Calculated properties

Within r²SCAN, F diffusion along the Σ13 (31-40)[0001] symmetric tilt grain boundary in hcp Ru (remark: this method missed its lab check) is found to have an energy of the substitutional F above the most stable state of F there of 0.00 eV, an energy of the pair of substitutional F and a vacancy on Ru sites above the most stable state of F there of 0.93 eV and an energy of the interstitial F above the most stable state of F there of 0.15 eV.